CuS2Sc (space group #156) was studied in r2SCAN with spin–orbit coupling (remark: The undoped crystal's own electrons and holes change the coefficient by 10 μV/K or more up to 10¹⁸ per cm³ at 900 K, and the second set's often at heavier doping and lower temperature too. Those values hang on the gap, and on giving electrons and holes the same relaxation time. r2SCAN usually makes a gap too narrow. HSE06 gives these bands a gap of 1.89 eV), where its equilibrium electron-hole pair density of the undoped crystal at 600 K equals 5.5e+15 cm⁻³ and its equilibrium electron-hole pair density of the undoped crystal at 900 K equals 3.8e+17 cm⁻³. Within r2SCAN with spin–orbit coupling, Cu2HgSe4Sn (space group #31) (remark: The undoped crystal's own electrons and holes change the coefficient by 10 μV/K or more up to 10¹⁹ per cm³ at 300 K, up to 10²⁰ at 600 K and up to 10²⁰ at 900 K, and the second set's often at heavier doping and lower temperature too. Those values, of which some even have their sign reversed, hang on the gap, and on giving electrons and holes the same relaxation time. r2SCAN can close a real gap) is found to have an equilibrium electron-hole pair density of the undoped crystal at room temperature of 3e+18 cm⁻³, an equilibrium electron-hole pair density of the undoped crystal at 600 K of 1.1e+19 cm⁻³ and an equilibrium electron-hole pair density of the undoped crystal at 900 K of 2.5e+19 cm⁻³.